Calculated properties

Compound; Case; Theory; Remark; Common logarithm of the net per-site reaction rate in s⁻¹ at 150 °C, competition from other reactions ignored; Common logarithm of the net per-site reaction rate in s⁻¹ at 250 °C, competition from other reactions ignored; Common logarithm of the net per-site reaction rate in s⁻¹ at 350 °C, competition from other reactions ignored
SiOCH, modeled as methylated amorphous SiO2 with 2.8 Si-CH3 and 1.4 OH per nm²; "reaction O-H* + Ru(EtCp)2 → O-Ru(EtCp)* + EtCpH (Ru(EtCp)2 = bis(ethylcyclopentadienyl)ruthenium) at a full inhibitor layer of butanoic acid (bound by nPrCOOH + OH* → C4H7O2* + H2O; 0.7 per nm²), 1.45 nm² supercell, gas pressure 10 Pa"; transition-state theory on r2SCAN+rVV10; "not checked against measurements; one patch of a glass that a learned potential made; the slab may have a lower form; with estimated vibrations"; -25.5; -19.8; -15.9